DFT results

| compound | symmetry | method | remark | enthalpy of mixing ΔH_mix from the I4/mmm end members CaHf2Ir2 and CaZr2Ir2 [meV/atom] |
|---|---|---|---|---|
| Ca2HfZr3Ir4 | C222 | MS2 | doubtful: it includes the strain energy of another functional's geometry | 1.097 |
| Ca2Hf3ZrIr4 | C222 | WC | doubtful: it includes the strain energy of another functional's geometry | 0.112 |
| CaHfZrIr2 | I-4m2 | hybrid DFT (HSE06) | doubtful: it includes the strain energy of another functional's geometry | 1.337 |